First-principles data

formula; case; theory; mixing enthalpy ΔH_mix with respect to MoSeTe and MoSeS in the same 2D structure [meV per atom]
Mo4S3Se4Te; 2D form; SevenNet-l3i5 (machine-learned potential); -5.413